Calculated properties

rev-vdW-DF2 run on ordered W0.75Mo0.25S1.25Te0.5Se0.25 (Pm) finished: formation enthalpy = -0.7 eV atom⁻¹